{"formula": "fluorinated monoclinic HfO2(-111), with 18.3 F per nm²", "case": "Mo atom (bonded to O and 4 Cl, and to F of the surface) of intact adsorbed MoOCl4, coverage 0.76 per nm²", "xc": "r2SCAN on r2SCAN+rVV10 geometries", "remark": "the surface is metastable, as it has a lower form", "Bader charge of Mo (ground state) [e]": 2.41, "Bader charge of Mo (with the core hole, counting its charge) [e]": 2.06, "adsorbate's gain of Bader electrons with the core hole (which overstates the charge transfer)": 0.06}
{"formula": "amorphous In-Ga-Zn-O (In:Ga:Zn = 1:4:1)", "case": "O atom (bonded to 2 Ga and 1 Zn; to 2 Ga and 2 Zn without the defect; 1.90 Å from the defect) at an O vacancy holding two H (charge +2; as one H on metal and a hydroxyl; the missing O was bonded to 1 In, 1 Ga and 1 Zn; nearest metals Ga at 2.1 Å, Zn at 2.2 Å, In at 2.7 Å, Ga at 2.8 Å and Zn at 3.1 Å)", "xc": "HSE06 on r2SCAN geometries", "remark": "such values missed their lab check; a learned potential made the glass", "quadrupole coupling C_Q of ¹⁷O [MHz]": 4.71}
{"formula": "a-In-Ga-O (cation ratio In:Ga = 1:5)", "case": "Ga atom (bonded to 4 O; 3.05 Å from the defect) at an O vacancy holding one H (charge +1; as H on metal; the missing O was bonded to 3 Ga; nearest metals Ga at 1.8 Å, Ga at 2.0 Å, Ga at 2.1 Å, Ga at 3.1 Å and Ga at 3.6 Å)", "xc": "r2SCAN meta-GGA", "remark": "such values missed their lab check; a learned potential made the glass", "quadrupole coupling C_Q of ⁷¹Ga [MHz]": -14.7, "field-gradient asymmetry η": 0.65}
{"formula": "wurtzite AlN", "case": "substitutional Ru on the Al site (Ru(Al)), charge -1, spin 1, about C3v symmetry, nucleus: Al with 4 N at 1.85 to 1.92 Å, 2.92 Å from the atom with the most spin, mean of 3 alike", "xc": "HSE06 hybrid DFT", "remark": "the ground state is unsure", "net spin on the atom (in its Voronoi cell) [electrons]": 0.001}
{"formula": "bare cubic TaN(100), distorted", "case": "C atom (bonded to 3 H and C; one of 4 alike) of intact adsorbed Zr(NEtMe)4, coverage 0.65 per nm²", "xc": "PBEsol ΔSCF on r2SCAN+rVV10 geometries", "remark": "its lab check passed, but had no case like this; the thin slab distorts; the surface is metastable, as it has a lower form; the slab is probably too thin, so it may be 0.4 eV off; the hole is probably overscreened in this small cell; a charge-transfer final state, so the main line may lie higher", "core-level C 1s binding energy (from the Fermi level, calibrated to one measured line) [eV]": 286.32}
{"formula": "a-In-Ga-O (cation ratio In:Ga = 2:1)", "case": "In atom (bonded to 5 O; to 6 O without the defect; 2.31 Å from the defect) at an O vacancy (charge +2; the missing O was bonded to 2 In and 1 Ga; nearest metals Ga at 2.0 Å, In at 2.3 Å, In at 2.5 Å, Ga at 2.7 Å and In at 3.0 Å)", "xc": "HSE06 on r2SCAN geometries", "remark": "such values missed their lab check, which had only other elements; a learned potential made the glass; the sign means little, as η is near 1", "quadrupole coupling C_Q of ¹¹⁵In [MHz]": 205}
{"formula": "amorphous InGaZnO4 with 6.9 OH per nm²", "case": "C atom (bonded to 3 H and C; one of 2 alike) of intact adsorbed iPrOH, coverage 0.86 per nm²", "xc": "HSE06 ΔSCF on r2SCAN+rVV10 geometries", "remark": "not checked against measurements; one small patch, and a learned potential made the glass; the surface is metastable, as it has a lower form", "core-level C 1s binding-energy shift (relative to C bonded to 3 H and C in gaseous iPrOH, a mean over 2 such atoms) [eV]": -0.43}
{"formula": "Si-H bond cleavage in Si(CH3)3-H, a cluster model of H-rich SiC or SiCO, by aqueous OH⁻", "case": "3 further explicit waters, etchant at 1 mol/L, associative path", "xc": "r2SCAN-D4/SMD//B3LYP-D4", "remark": "this method missed its lab check; in ωB97M-V/SMD it lies below a neighboring minimum, so is no barrier from that side", "Gibbs energy of the third transition state relative to the separated reactants (H transfer, 25 °C) [kJ/mol]": 19.8}